First-principles data

ferroelectric LiNbO3 (R3c), N_O defect, substitution level 1/24 / DFT-r2SCAN / total spin magnetic moment of the cell: 1 μB / max. atomic spin moment ms: 0.634 μB
monoclinic ScGa3Al2N6 (Cm), Vac_Ga× defect (site 3 of 3), calculated in a cell of 36 atoms / DFT-r2SCAN / total spin magnetic moment of the cell: 3.001 μB / max. atomic spin moment ms: 0.563 μB
orthorhombic TiO2 (Pnma), N_O defect (2-fold site), substitution level 1/16 / DFT-PBEsol / total spin magnetic moment of the cell: 1 μB / max. atomic spin moment ms: 0.509 μB
orthorhombic Ga3Al2P2As3 (Imm2), Fe_Ga defect (site 2 of 2), x_Fe = 16.7% / DFT-PBEsol (remark: doubtful: the moment doesn't fit the electron count, so bands are partly filled on this k-mesh) / total spin magnetic moment of the cell: 3.906 μB / max. atomic spin moment ms: 2.890 μB
rhombohedral Al4C3, C_Al× defect (4-fold site), biaxially strained by -1.5% in the (0001) plane, cell of 28 atoms / DFT-PBEsol (remark: doubtful: the moment doesn't fit the electron count, so bands are partly filled on this k-mesh) / total spin magnetic moment of the cell: 0.875 μB / max. atomic spin moment ms: 0.157 μB
MgCuO3 (R-3), neutral Mg vacancy, 40-atom cell / DFT-PBE / total spin magnetic moment of the cell: 6 μB / max. atomic spin moment ms: 0.483 μB
tetragonal ordered Ge0.25Si0.75 (P-4m2), Co_Si defect (next to 4 Si), substitution level 1/24 / DFT (LDA) (remark: doubtful) / total spin magnetic moment of the cell: 0.340 μB / max. atomic spin moment ms: 0.136 μB
cubic ordered Sn0.75Si0.25C (P-43m), Vac_C× defect, calculated in a cell of 32 atoms / PBE+D3 (remark: doubtful: the moment doesn't fit the electron count, so bands are partly filled on this k-mesh) / total spin magnetic moment of the cell: 0.672 μB / max. atomic spin moment ms: 0.105 μB
β-Si3N4 (P63/m), neutral N vacancy (site 2 of 2), 28-atom cell / DFT (LDA) (remark: doubtful) / total spin magnetic moment of the cell: 0.205 μB / max. atomic spin moment ms: 0.050 μB
stishovite (SiO2) (P42/mnm), neutral Si vacancy, 24-atom cell / RPBE (remark: doubtful: the moment doesn't fit the electron count, so bands are partly filled on this k-mesh) / total spin magnetic moment of the cell: 3.247 μB / max. atomic spin moment ms: 0.335 μB
cubic NbNiSi (F-43m), Fe_Nb defect, substitution level 1/8 / DFT-PBEsol / total spin magnetic moment of the cell: 3.487 μB / max. atomic spin moment ms: 2.793 μB
AgGaTe2 (I-42d), Sn substituting for Ga, 1 in 8 / DFT-PBE (remark: doubtful) / total spin magnetic moment of the cell: 0.500 μB / max. atomic spin moment ms: 0.083 μB
BaSrTi2O6 (P4mm), neutral Ba vacancy, 40-atom cell / DFT (LDA) (remark: doubtful: the moment doesn't fit the electron count, so bands are partly filled on this k-mesh) / total spin magnetic moment of the cell: 0.605 μB / max. atomic spin moment ms: 0.037 μB
trigonal InGa3SeS3 (P3m1), I_Se defect, substitution level 1/4 / r²SCAN+D4 (remark: doubtful) / total spin magnetic moment of the cell: 1 μB
monoclinic ordered Ga0.5Al0.5N (Cm), Ga_i× defect, calculated in a cell of 48 atoms / r²SCAN+D3(BJ)-ATM / total spin magnetic moment of the cell: 1 μB / max. atomic spin moment ms: 0.073 μB
tetragonal LiScCoH5 (P4/nmm), Ti_Sc defect, substitution level 1/4 / PBE0 (remark: doubtful) / total spin magnetic moment of the cell: 1 μB
tetragonal HfO2 (P4_2/nmc), Vac_Hf× defect, biaxially strained by +2.25% in the (001) plane, cell of 24 atoms / DFT-PBE / total spin magnetic moment of the cell: 4 μB / max. atomic spin moment ms: 0.586 μB
tetragonal ordered K0.5Rb0.5H (P4/mmm), O_H defect, x_O = 5% / DFT-PBEsol (remark: doubtful: the moment doesn't fit the electron count, so bands are partly filled on this k-mesh) / total spin magnetic moment of the cell: 0.555 μB / max. atomic spin moment ms: 0.135 μB
trigonal InGa5N6 (P3m1), Hg_Ga defect (site 1 of 5), substitution level 1/15 / DFT (LDA) (remark: doubtful) / total spin magnetic moment of the cell: 0.255 μB / max. atomic spin moment ms: 0.053 μB
monoclinic CdMnSe2 (Cm), P_Se defect (next to 3 Cd and 1 Mn), substitution level 1/16 / DFT-r2SCAN / total spin magnetic moment of the cell: 1 μB / max. atomic spin moment ms: 4.295 μB
trigonal HfZrSnSe6 (P3m1), Bi_Se defect (site 6 of 6), substitution level 1/24 / vdW-DF-cx (remark: doubtful: the moment doesn't fit the electron count, so bands are partly filled on this k-mesh) / total spin magnetic moment of the cell: 0.776 μB / max. atomic spin moment ms: 0.164 μB
benitoite-type BaTiSi3O9, Ba_i× defect, calculated in a cell of 28 atoms / DFT-r2SCAN (remark: doubtful: the run may have ended in a false, metastable or unconverged electronic or spin state) / total spin magnetic moment of the cell: 0.199 μB / max. atomic spin moment ms: 0.963 μB
trigonal In3GaSe3S (P3m1), Sb_Se defect (site 2 of 3), (0001) biaxial strain ε∥ = -1.5% (ordered-cell indexing), 8.33% Sb / PBE+D3(BJ) (remark: doubtful: the moment doesn't fit the electron count, so bands are partly filled on this k-mesh) / total spin magnetic moment of the cell: 0.556 μB / max. atomic spin moment ms: 0.064 μB
Sc2Au2SnGe (P-4m2), Zr substituting for Sc (site 2 of 2), 1 in 8 / DFT-PBEsol (remark: doubtful) / total spin magnetic moment of the cell: 0.187 μB / max. atomic spin moment ms: 0.012 μB